First-principles data

single NH$_{3}$ molecule on a suspended graphene membrane with one hydrogen-passivated pore (six atoms of one ring removed, 6 edge sites, one H per site)
functional: r2SCAN+rVV10
remark: r2SCAN+rVV10 missed its lab check on the few such cases measured
transition-state energy E$_{TS}$ for crossing the membrane, relative to the free gas: 1.76 eV
energy of the physisorbed state relative to the separated adsorbate and surface: -0.420 eV
activation energy for permeation from the physisorbed state: 2.18 eV

one CO molecule on free-standing monolayer h-BN with a triangular nine-atom hole (six B and three N) whose 9 rim atoms each carry one H
functional: RPBE-D3(0) on r2SCAN+rVV10 geometries
remark: r2SCAN+rVV10 missed its lab check on the few such cases measured; partly strain, at r2SCAN+rVV10's lattice constant; only a gas that has settled in a well meets a barrier
transition-state energy E$_{TS}$ for crossing the membrane, relative to the free gas: -0.051 eV